The point defect Pb_{Mo} in 2H-molybdenum diselenide was studied in DD-RSH-CAM (remark: this charge state isn't settled), where its distance from the Pb atom to its nearest neighbour, Se (charge +1) equals 2.72 Å, its displacement of the Pb atom from the lattice site (charge +1) equals 0.07 Å, its distance from the Pb atom to its nearest neighbour, Se (charge 0) equals 2.71 Å, its displacement of the Pb atom from the lattice site (charge 0) equals 0.07 Å, its distance from the Pb atom to its nearest neighbour, Se (charge -1) equals 2.69 Å and its displacement of the Pb atom from the lattice site (charge -1) equals 0.14 Å.